Calculated properties

r²SCAN gives In3Ag2PdY3 in P-62m a V/N of 22.6 Å^3/atom.

r²SCAN predicts that Lu2SF4 in P4/mbm has a V/N of 16.9 Å^3/atom.